rock-salt tantalum(IV) carbide (space group Fm-3m), Ti_Ta, 1 in every 27 substituted
functional: r2SCAN+SOC
density of electronic states g(E) within roughly 0.4 eV on either side of the Fermi level: 0.280 states/eV per atom

CaRh6Ge3Sb (space group P-6m2), neutral Rh vacancy (11-fold site), 33-atom cell
functional: PBEsol
density of electronic states g(E) within roughly 0.4 eV on either side of the Fermi level: 0.409 states/eV per atom

Ta2WTe6 (space group C2/m)
functional: SG4
density of electronic states g(E) within roughly 0.4 eV on either side of the Fermi level: 0.348 states/eV per atom

CCrN2Ti2 (space group Immm)
functional: r2SCAN
density of electronic states g(E) within roughly 0.4 eV on either side of the Fermi level: 0.233 states/eV per atom
DOS spin polarization near E_F: -25.60 %
largest atomic spin magnetic moment: 2.309 μ_B

Co3NbTi2 (space group Imma), Co_Ti^{0} (12-fold site), periodic cell with 24 atoms
functional: LDA
density of electronic states g(E) within roughly 0.4 eV on either side of the Fermi level: 1.019 states/eV per atom
DOS spin polarization near E_F: -0.14 %
total magnetization of the cell: 1.723 μ_B
largest atomic spin magnetic moment: 0.603 μ_B

W2TiMoSe8 (space group Pmm2), Bi substituting for Se (next to 1 Mo and 2 W), 1 in 16
functional: rVV10
density of electronic states g(E) within roughly 0.4 eV on either side of the Fermi level: 0.515 states/eV per atom

MoSi4Ta7 (space group Imma), two widely spaced dopants
functional: HSE06
density of electronic states g(E) within roughly 0.4 eV on either side of the Fermi level: 0.464 states/eV per atom

CoCu (space group P3m1), Ni substituting for Co (site 5 of 7), 14.3% Ni
functional: WC
density of electronic states g(E) within roughly 0.4 eV on either side of the Fermi level: 0.789 states/eV per atom
DOS spin polarization near E_F: -51.36 %
total magnetization of the cell: 10.02 μ_B
largest atomic spin magnetic moment: 1.648 μ_B

Ba6In2O (space group P21/c), N_i^{0}, periodic cell with 36 atoms
functional: HSE06
density of electronic states g(E) within roughly 0.4 eV on either side of the Fermi level: 0.818 states/eV per atom

NbPt6Sn (space group P4/mmm)
functional: r2SCAN+D3(BJ)-ATM
density of electronic states g(E) within roughly 0.4 eV on either side of the Fermi level: 0.570 states/eV per atom

C4MoNbTi6 (space group R3m), Hf_Ti (site 1 of 2), 1 in every 12 substituted
functional: PBEsol
density of electronic states g(E) within roughly 0.4 eV on either side of the Fermi level: 0.719 states/eV per atom

LiUN2 (space group I41/amd), Y substituting for U, 25% Y
functional: MVS
density of electronic states g(E) within roughly 0.4 eV on either side of the Fermi level: 0.168 states/eV per atom
DOS spin polarization near E_F: 95.70 %
total magnetization of the cell: 0.999 μ_B
largest atomic spin magnetic moment: 0.639 μ_B